1. Ca6Y2O9 (space group P-3m1), (0001) surface: the study of adsorption in HSE06+D4 (starting from r2SCAN's structures) adsorption energy of fluorine from HSE06 with the D4 dispersion correction 2.28 eV
2. K₂SbOF₅ (space group C2/m): HSE06 calculated Eg (direct) 5.14 eV, calculated SOC-corrected band gap 5.15 eV